First-principles data

According to r²SCAN+rVV10, O3-type NaVS₂ has a B0 of 66 GPa.
According to r²SCAN, Li₁₈BeCl₂₀ in No. 111 has a B0 of 25 GPa.
According to r²SCAN, Sr₂Ti₂O₅ in No. 123 has a B0 of 158 GPa.
At the r²SCAN level, TiTaRe₂ in No. 156 shows a B0 of 259 GPa.